DFT results

Calculations on orthorhombic Ti-Co-Cu-Al compound Ti<sub>3</sub>Co<sub>2</sub>Cu<sub>2</sub>Al (#25) with DFT-PBEsol yield a computed band gap of 0.00 eV.
With hybrid DFT (HSE06), we obtain for orthorhombic Y-Sc-Zn compound Y<sub>5</sub>ScZn<sub>6</sub> (#71) a computed band gap of 0.00 eV.
With DFT (r2SCAN), we obtain for monoclinic Pt<sub>3</sub>Pb<sub>3</sub>STe<sub>5</sub> (#8) a computed band gap of 0.00 eV.
With hybrid DFT (HSE06), we obtain for TlPbGeO3F (P-6m2) a computed band gap of 3.34 eV.